Calculations on the reaction O-H* + HfCl4 → O-HfCl3* + HCl at a full inhibitor layer of HCOOH (bound by HCOOH + OH* → CHO2* + H2O; 4.1 per nm²), less one molecule per cell, on amorphous SiO2 surface with an OH density of 4.1 nm⁻² (10 Pa gas pressure, 1.45 nm² cell) with transition-state theory on HSE06-D3(BJ)//r2SCAN+rVV10 (remark: not checked against measurements; one patch of a glass that a learned potential made; the slab has a lower form; with estimated vibrations) yield an Arrhenius activation energy referenced to the adsorbed state at 250 °C of 0.69 eV, a log10 of the rate constant from the adsorbed state in s⁻¹ at 250 °C of 6.5, a base-10 logarithm of the reverse rate coefficient in s⁻¹ at 250 °C of 9.9, an Arrhenius activation energy of the gaseous product's desorption step, 250 °C of 0.30 eV, a log10 k in s⁻¹ for the product desorption step at 250 °C of 12.7 and a log10 of the reaction probability at 250 °C of -1.0.